Computed values

| crystal | system | functional | remark | reverse activation barrier measured from the adsorbed final state [eV] |
|---|---|---|---|---|
| stepped silicon (001)-(2×1) surface, rebonded SB edge structure, all other surface sites capped by H | reaction AsH2* + H* → AsH* + H2(g) (elimination from an adsorbed fragment; the group's H leaves with the other site's H) at two neighbouring rebonded atoms at a step's foot (Si-AsH2 and Si-H), 4.73 nm² cell | r2SCAN+rVV10 | not checked against measurements; a spin crossing wasn't calculated; the path's product lies well above the lowest | 0.09 |